Crystal	Space group	System	Theory	Remark	Result
BaSi	Pnma	neutral Si vacancy, 32-atom cell, Si-rich	DFT-PBEsol	-	defect formation energy 1.69 eV
VCo3	#221	point defect Mo_{V}, 1-in-8 replacement	DFT-PBEsol	-	substitution energy 0.65 eV
Zn2Cr3GaSe8	#166	neutral point defect V_{Zn}, periodic cell with 28 atoms	TM	not the ground state; doubtful: the moment doesn't fit the electron count, so bands are partly filled on this k-mesh	calculated gap between filled and empty levels 0.000 eV
(110)-oriented TiNiCuAl surface	#216	6.2 Å slab	DFT (r2SCAN)	-	surface energy 2.03 J/m²
ZrHf2Se3S3	#8	-	DFT (LDA)	-	hole mass (harmonic mean over directions) 0.606 m_e
NbCo2Te3	#11	sheet, 1 ML	HSEsol	-	calculated band gap 0.00 eV
MoPt3	P4/mmm	neutral Pt vacancy (next to 12 Pt), 36-atom cell	DFT (r2SCAN)	-	density of states within about 0.4 eV of the Fermi level 0.829 states/eV per atom
ZrInSn	#63	neutral point defect V_{Zr}, periodic cell with 36 atoms	GAM	-	density of states within about 0.4 eV of the Fermi level 0.486 states/eV per atom
YGa6	P4/nbm	neutral Y-on-Ga antisite (5-fold site), 28-atom cell, Ga-rich	DFT (LDA)	doubtful: it includes the strain energy of another functional's geometry	defect formation energy 3.25 eV
(11-20)-oriented BaNi2Si surface	#194	10.0 Å slab	r2SCAN+rVV10	-	calculated band gap 0.00 eV
(11-20)-oriented CuTiGe surface	#186	6.1 Å slab	DFT-PBEsol	-	work function 4.56 eV
Hf2MoSi2	#127	-	r2SCAN+SOC	-	energy of formation -0.82 eV per atom
ordered Hf0.25Zr0.5Ti0.25Si2	#38	point defect W_{Zr}, 1-in-8 replacement	DFT (r2SCAN)	-	substitution energy 2.78 eV
SnGeSiO6	P312	(11-20) surface, 7.2 Å film	DFT (r2SCAN)	doubtful: the cells may differ in a second way, such as a distortion that only some of them made, so their differences needn't come from the stated change	surface energy 1.63 J/m²
Nb3S	C2	Se substituting for S, 1 in 8	PET-OMat-S (machine-learned potential)	-	substitution energy 0.78 eV
(100)-oriented ordered Sn0.25Ge0.75 surface	#10	13.6-Å-thick slab passivated with hydrogen	DFT (r2SCAN)	doubtful: a label or description may not fit the structure that was computed	surface energy relative to the bulk and H2 molecules 0.275 J/m²
ordered In0.25Ga0.75Te0.75S0.25	#156	neutral point defect In_{S}, periodic cell with 32 atoms	r2SCAN+D3(BJ)	-	mean outward shift of the defect site's first shell of neighbours 0.000 Å; largest shift of a host atom 0.076 Å
Bi2Sb4SeTe8	#8	sheet, layer count 2	HSE06+D3	-	cleavage energy 0.28 J/m²
RbHS (rubidium hydrogen sulfide)	#160	neutral point defect V_{Rb}, periodic cell with 36 atoms	DFT-PBEsol	-	mean outward shift of the defect site's first shell of neighbours -0.585 Å; largest shift of a host atom 0.677 Å
Sr5MgIn4	#123	-	DFT-PBEsol	-	energy of formation -0.38 eV per atom
CaRuZn	#12	point defect Sr_{Ca}, 1-in-12 replacement	hybrid DFT (HSE06)	doubtful: the cell isn't fully relaxed	density of states within about 0.4 eV of the Fermi level 0.442 states/eV per atom
(110)-oriented Bi2Ge2O7 surface	#12	5.7 Å slab	MACE-MPA-0 (machine-learned potential)	-	surface energy 0.62 J/m²
Hf5SSe9	Cm	sheet, 1 layer	HSE06+D3(BJ)	-	ionization potential 6.19 eV
Sr2CaNi7B2	#12	point defect Pt_{Ni} (6-fold site), 1-in-21 replacement	rev-vdW-DF2	doubtful: it includes the strain energy of another functional's geometry	substitution energy -1.64 eV
Pd11In5	#10	neutral point defect V_{Pd} (site 6 of 7), 32-atom supercell, In-rich conditions	DFT (r2SCAN)	-	defect formation energy 0.46 eV
Mg2AuAg	#123	point defect Cu_{Mg}, 1-in-16 replacement	DFT-PBEsol	-	substitution energy 0.93 eV
NaIrPb2O6	#146	neutral point defect V_{Na}, periodic cell with 40 atoms	rMS-RPBEl	-	density of states within about 0.4 eV of the Fermi level 0.404 states/eV per atom
FeCoPBr	#25	-	rev-vdW-DF2	-	volume 17.2 Å³ per atom
(110)-oriented ordered Sr0.5Ca1.5Ge surface	#26	8.5 Å slab	hybrid DFT (HSE06)	-	calculated smallest direct gap 0.437 eV
Sr2CaAg6	-	(10-10) film, thickness ≈ 7 Å, indexed as {11-20} in the underlying hexagonal cell	DFT-PBEsol	doubtful: the k-mesh, or the interpolation on it, may be too coarse	density of states within about 0.2 eV of the Fermi level 0.337 states/eV per atom
Ag2AlF5	-	(010) film, approximately 14 Å thick, indexed in the ordered unit cell, with H on the outermost F sites	HSEsol	-	electron affinity 4.15 eV
(10-10)-oriented ScAgSe2 surface	#164	16.7 Å slab	hybrid DFT (HSE06)	-	electron affinity 4.21 eV